First-principles data

Compound & Symmetry & Case & Method & Calculated band gap [eV] \\
\hline
BaSi6N8O & Imm2, orthorhombic & -3.6% equibiaxial strain in (001), other strain components zero & r2SCAN & 4.86 \\
Ge7Si & Cm & +6.75% shear strain between [100] and [010] & HISS+SOC & 0.65 \\
AgCuSc2Se4 & I-42m, tetragonal & - & HSE06 & 2.38 \\
MoRu5Si4 & P4/mmm, tetragonal & - & r2SCAN & 0.00 \\
HgIn2PbCl4 & C2/m, monoclinic & - & HSE06 & 1.96 \\
ZrTiGe & P4/nmm, tetragonal & - & PBEsol & 0.00 \\
CaYNi2As2 & P-3m1, trigonal & - & PBEsol & 0.00 \\
WReS3Se & P3m1, trigonal & - & HSE06+D3(BJ) & 0.00 \\